Calculated properties

Q: What does optB86b-vdW give for MoN (molybdenum mononitride) (#139) (remark: doubtful: the k-mesh, or the interpolation on it, may be too coarse)?
A: The DOS within ~0.2 eV of EF is 0.457 states/eV per atom.

Task: estimate the LDA+U result for ThAu2 (#191) (pressure: 3 GPa).
Answer: DOS within ~0.2 eV of EF 0.605 states/eV per atom

Q: What does GGA-PBEsol give for Si9C (Imm2) (+2.25% shear strain between [001] and [010])?
A: The DOS within ~0.2 eV of EF is 0.041 states/eV per atom, the E_strained − E_unstrained is 2.336 meV/atom and the shearing stress is 1.880 GPa.

Task: estimate the LDA result for ordered Sn0.5Ge0.25Si0.25 (#25) (under biaxial strain of -1.5% in the (001) plane) (remark: doubtful).
Answer: DOS within ~0.2 eV of EF 0.075 states/eV per atom